DFT results

r2SCAN gives scandium zirconium nitride (Sc$_{20}$Zr$_7$N$_{26}$) (Fm$\bar{3}$m) a calculated density of 5.06 g/cm3, an E$_{compound}$ − E$_{competing}$ phases of 12 meV per atom, a crystal binding energy relative to isolated atoms of 6.74 eV atom⁻¹ and a density of states at the Fermi energy of 0.26 per eV per atom.